Formula; Symmetry; System; Functional; Result
SrSeF6; Fm-3m; -; HSE06; calculated band-gap energy 5.9 eV
Tl6MgNa2; P6_3/mcm; -; r2SCAN; ΔHf -0.1 eV/atom
SnRhBa; P4/nmm; -; PBE; "density 6.73 g/cm^3; decomposition energy ΔEd (compound minus competing phases) -39 meV atom⁻¹; E_coh 4.17 eV/atom; total DOS at the Fermi energy 1.01 per eV per atom"
Pb7NbS2; P-6m2; wavelength: 633, thickness: 10; r2SCAN+rVV10, for the best-conducting or the mean polarisation; lowest plasmon excitation energy (polarization-averaged or polarized along the best-conducting direction) 9.91 eV